First-principles data

Within transition-state theory on optB88-vdW//r2SCAN+rVV10, the reaction [C6H6N]* + HfCpCl3 → Cl* + [C6H6N]Hf(C5H5)Cl2 (HfCpCl3 = trichloro(cyclopentadienyl)hafnium) at a full inhibitor layer of aniline (bound by aniline → C6H6N* + ½ H2; 5.4 per nm²) on bare copper(111) (1.48 nm² cell, gas at 10 Pa) (remark: not checked against measurements; a surface atom is drawn up, over an unknown barrier; an inhibitor lifts off the surface, over an unknown barrier; from a constrained structure, not a true saddle; includes a rearrangement of the surface; the top may be a constrained point on the way into the layer; the true top may be higher; with estimated vibrations) is found to have an Arrhenius activation energy E_a with the adsorbed state as initial state, T = 250 °C of 1.34 eV, a base-10 logarithm of the unimolecular rate constant from the adsorbed state in s⁻¹ at 250 °C of -0.2 and a log10 of the reaction probability per impingement at T = 250 °C of -13.7.

a rutile TiO2 supercell (8 formula units) containing 1 oxygen vacancy and 2 Y substituting for Ti (lowest arrangement found, (101) film clamped to the lattice of RuO2, space group P1, the ideal rutile cell's axes) was studied in r2SCAN+rVV10 (remark: not checked against measurements; the rutile cell is partly reconstructed; undoped rutile TiO2 comes out much too soft; includes local shifts around the defects), where its site-averaged Ti polar displacement δ_a equals 0.075 Å, its mean polar off-centring of titanium along the b axis equals 0.136 Å and its c component of the average Ti polar displacement equals 0.048 Å.

Within DFT-r2SCAN, the Si adatom on the Pd/Si-terminated (11-21) surface of Fe2P-type Pd2Si (top atoms shifted to the lowest form found in the cut's own cell) (remark: this method missed its lab check on pure metals' adatoms; the crystal distorts easily, so it may depend on the cell; the path runs obliquely to this direction) is found to have a migration energy E_m for motion along [11-2] of 0.68 eV, a total activation energy of diffusion (E_form + E_mig) in the [11-2] direction, stoichiometric crystal at 300 °C of 1.38 eV, a migration energy E_m for motion across [11-2] of 0.68 eV and an E_a of diffusion ⊥ [11-2], formation energy included, stoichiometric crystal at 300 °C of 1.38 eV.

the gas-phase reaction WF5I → WF5 + I was studied in a collision-limit estimate on PBE0-D3(BJ) (remark: not checked against measurements), where its maximum possible log10 k∞ at 200 °C, k∞ in s⁻¹ equals -1.2, its maximum possible log10 k∞ at 300 °C, k∞ in s⁻¹ equals 2.0 and its maximum possible log10 k∞ at 400 °C, k∞ in s⁻¹ equals 4.3.

Mo self-diffusion in bulk Mo was studied in rev-vdW-DF2 (remark: the same calculation in r2SCAN missed its lab check), where its E_f(V_Mo) equals 2.86 eV and its Mo self-interstitial atom formation energy equals 7.53 eV.

the protolytic ligand substitution of TiBr4(g) with (CH3)2NNH2(g) that produces Ti(CH3N(CH3)NH)Br3(g) and releases HBr(g) was studied in PBE0-D3(BJ)//ωB97X-D3(BJ) (remark: the same calculation in ωB97M-V missed its lab check on transition metals' reaction enthalpies), where its molar reaction enthalpy Δ_rH at T = 298 K equals -8.1 kJ mol⁻¹.

Within ωB97M-V//ωB97X-D3(BJ), the dissociation of gas-phase Ca(OH)⁻ into Ca and OH⁻ (remark: not checked against measurements) is found to have a 0 K dissociation energy of 3.03 eV.

The reaction [C4H9O3P]H* + MoO2Cl2 → [C4H9O3P]MoO2Cl* + HCl at a full inhibitor layer of butylphosphonic acid (bound by BuPO3H2 + OH* → PC4H10O3* + H2O; 3.4 per nm²) on amorphous SiO2 with 4.1 OH per nm² (1.45 nm² cell) was studied in optB88-vdW//r2SCAN+rVV10 (remark: not checked against measurements; one patch of a glass that a learned potential made; the slab has a lower form), where its transition-state energy relative to the separated reactants equals -0.45 eV and its barrier height measured from the adsorbed state equals 0.43 eV.